Calculated properties

Within r2SCAN meta-GGA, Ir2TaScSb2 (Pmn2_1) is found to have an average Bader volume of Sc of 11.0 Å^3, an average Bader volume of Ta of 15.0 Å^3, an average Bader volume of Ir of 24.6 Å^3 and an average Bader volume of Sb of 23.4 Å^3.
Ag4ZnGa (Pmm2) was studied in r2SCAN meta-GGA, where its average Bader volume of Ag equals 17.5 Å^3, its average Bader volume of Zn equals 14.1 Å^3 and its average Bader volume of Ga equals 15.6 Å^3.
Within r²SCAN+U, Sr4CmTi5O15 (C2/m) is found to have an average Bader volume of Sr of 15.6 Å^3, a mean Bader volume per curium atom of 17.0 Å^3, an average Bader volume of Ti of 6.7 Å^3 and an average Bader volume of O of 12.4 Å^3.
AgCrO4 (P21/c) was studied in r2SCAN meta-GGA, where its average Bader volume of Ag equals 18.2 Å^3, its average Bader volume of Cr equals 7.2 Å^3 and its average Bader volume of O equals 14.6 Å^3.
Within r2SCAN meta-GGA, Sc2GeTe (P63/mmc) is found to have an average Bader volume of Sc of 11.9 Å^3, an average Bader volume of Ge of 32.4 Å^3 and an average Bader volume of Te of 37.4 Å^3.
rhombohedral Ca3SiO5 (R3m) was studied in r2SCAN meta-GGA, where its average Bader volume of Ca equals 12.6 Å^3, its average Bader volume of Si equals 2.8 Å^3 and its average Bader volume of O equals 16.8 Å^3.
Ag3MnSc3S8 (R-3m) was studied in r2SCAN meta-GGA, where its average Bader volume of Ag equals 18.8 Å^3, its average Bader volume of Mn equals 9.4 Å^3, its average Bader volume of Sc equals 10.1 Å^3 and its average Bader volume of S equals 25.5 Å^3.
Within r2SCAN meta-GGA, Ta3GdO9 (P-1) is found to have an average Bader volume of Gd of 13.8 Å^3, an average Bader volume of Ta of 9.1 Å^3 and an average Bader volume of O of 14.5 Å^3.
Within r²SCAN+rVV10, RbAgPS3 (C2/m) is found to have an average Bader volume of Rb of 26.1 Å^3, an average Bader volume of Ag of 25.0 Å^3, an average Bader volume of P of 11.0 Å^3 and an average Bader volume of S of 29.0 Å^3.
AlZnNi6 (P4/mmm) was studied in r2SCAN meta-GGA, where its average Bader volume of Ni equals 12.1 Å^3, its average Bader volume of Zn equals 10.4 Å^3 and its average Bader volume of Al equals 4.9 Å^3.
Rh5YSi2 (Immm) was studied in r2SCAN meta-GGA, where its average Bader volume of Y equals 14.8 Å^3, its average Bader volume of Rh equals 17.9 Å^3 and its average Bader volume of Si equals 10.0 Å^3.
Within r2SCAN meta-GGA, AlGa3Pd4La2 (P-4m2) is found to have an average Bader volume of La of 22.1 Å^3, an average Bader volume of Pd of 23.3 Å^3, an average Bader volume of Ga of 16.1 Å^3 and an average Bader volume of Al of 10.5 Å^3.
Within r2SCAN meta-GGA, orthorhombic bismuth fluoride is found to have an average Bader volume of Bi of 15.7 Å^3 and an average Bader volume of F of 13.3 Å^3.
Rh5TaTi6 (Immm) was studied in r2SCAN meta-GGA, where its average Bader volume of Ti equals 9.8 Å^3, its average Bader volume of Ta equals 19.4 Å^3 and its average Bader volume of Rh equals 20.4 Å^3.
Within r2SCAN meta-GGA, SnPd6Y (P4/mmm) is found to have an average Bader volume of Y of 13.2 Å^3, an average Bader volume of Pd of 17.4 Å^3 and an average Bader volume of Sn of 15.5 Å^3.
Within r2SCAN meta-GGA, CaLaZnAl (F-43m) is found to have an average Bader volume of Ca of 15.1 Å^3, an average Bader volume of La of 26.4 Å^3, an average Bader volume of Zn of 28.8 Å^3 and an average Bader volume of Al of 35.3 Å^3.
Within r2SCAN meta-GGA, Al5Ni2Hf4 (P2/m) is found to have an average Bader volume of Hf of 15.4 Å^3, an average Bader volume of Ni of 17.9 Å^3 and an average Bader volume of Al of 18.5 Å^3.
MgPbCs2I6 (Fm-3m) was studied in r²SCAN+rVV10, where its average Bader volume of Cs equals 44.2 Å^3, its average Bader volume of Pb equals 25.1 Å^3, its average Bader volume of Mg equals 6.5 Å^3 and its average Bader volume of I equals 53.1 Å^3.
Ga3RhZr2 (Cm) was studied in r2SCAN meta-GGA, where its average Bader volume of Zr equals 15.0 Å^3, its average Bader volume of Rh equals 21.3 Å^3 and its average Bader volume of Ga equals 17.5 Å^3.
Within r²SCAN+rVV10, Bi2RuSc3Y3 (P-62m) is found to have an average Bader volume of Y of 18.6 Å^3, an average Bader volume of Sc of 14.7 Å^3, an average Bader volume of Ru of 43.6 Å^3 and an average Bader volume of Bi of 42.5 Å^3.
RbVF4·2H2O (C2/c) was studied in r²SCAN+U, where its average Bader volume of Rb equals 26.3 Å^3, its average Bader volume of V equals 7.9 Å^3, its average Bader volume of O equals 17.4 Å^3, its average Bader volume of H equals 1.5 Å^3 and its average Bader volume of F equals 16.2 Å^3.
GaPtNiHf (F-43m) was studied in r2SCAN meta-GGA, where its average Bader volume of Hf equals 12.3 Å^3, its average Bader volume of Ni equals 13.9 Å^3, its average Bader volume of Pt equals 21.4 Å^3 and its average Bader volume of Ga equals 13.3 Å^3.
SnSrSe3 (Pnma) was studied in r²SCAN+rVV10, where its average Bader volume of Sr equals 19.2 Å^3, its average Bader volume of Sn equals 17.2 Å^3 and its average Bader volume of Se equals 30.9 Å^3.
Within r2SCAN meta-GGA, Au10Ag2Ca (Fmmm) is found to have an average Bader volume of Ca of 14.4 Å^3, an average Bader volume of Ag of 15.8 Å^3 and an average Bader volume of Au of 20.2 Å^3.